Calculated properties

With r2SCAN, harmonic, we obtain for BiAgRb2 (space group Cmcm) (element: Rb) a one-dimensional root-mean-square displacement of rubidium at 298 K from r2SCAN of 0.197 Å.